At the GGA-PBE level, a neutral Si-site vacancy (VSi) (next to 4 Si) in Si2C (space group Imm2) (calculated in a cell of 30 atoms) shows a N(E) within ~0.4 eV of EF of 0.099 states/eV per atom.
At the GGA-PBEsol level, a substitutional Mn impurity at the Ti site (MnTi) in TiNbH4 (space group R-3m) (1 of 4 replaced) shows a N(E) within ~0.4 eV of EF of 0.345 states/eV per atom, a spin polarisation near the Fermi level of -16.89 %, a total spin moment ms of the cell of 1.024 μ_B and a largest local spin magnetic moment μ_spin of 1.395 μ_B.
At the PW91 level, Ti3VWSi3 (space group P6_322) (remark: doubtful: the average over energy may be far from the value at the Fermi level itself, and can even change the other way) shows a N(E) within ~0.4 eV of EF of 0.702 states/eV per atom.
According to MS2, Ge7C (space group P-43m) has a N(E) within ~0.4 eV of EF of 0.101 states/eV per atom.
According to LAK, B5N3As2 (space group R3m) has a N(E) within ~0.4 eV of EF of 0.061 states/eV per atom.
At the GGA-PBE level, cubic TiH2 shows a N(E) within ~0.4 eV of EF of 0.456 states/eV per atom.
According to GGA-PBEsol, a substitutional Pb impurity at the Zr site (PbZr) in HfZrCN (space group R3m) (6.25% Pb doping) has a N(E) within ~0.4 eV of EF of 0.182 states/eV per atom.
According to PBE+D2, Ni4AgCuSn2 (space group R-3m) has a N(E) within ~0.4 eV of EF of 0.578 states/eV per atom.
According to r²SCAN+rVV10, a neutral O interstitial defect (O_{i}) in TaMoSe3Te (space group P3m1) (calculated in a cell of 24 atoms) (remark: doubtful: the average over energy may be far from the value at the Fermi level itself, and can even change the other way) has a N(E) within ~0.4 eV of EF of 0.406 states/eV per atom.
According to r²SCAN, Ru5GeSi4 (space group R-3m) has a N(E) within ~0.4 eV of EF of 0.157 states/eV per atom.
At the PBE+D3(BJ) level, ZrSnTe4 (space group P-3m1) shows a N(E) within ~0.4 eV of EF of 0.424 states/eV per atom.
According to GGA-PBEsol, Au4PbSiP4 (space group Amm2) has a N(E) within ~0.4 eV of EF of 0.288 states/eV per atom.